| Formula | System | Method | Remark | Highest stable charge [e] | Lowest stable charge [e] |
|---|---|---|---|---|---|
| A-lanthanum oxide | B_O center, Wyckoff 1a site, coordinated by 6 La and 6 O, mean neighbour distance 2.94 Å | DD-RSH-CAM | a further charge may be stable | 5 | -3 |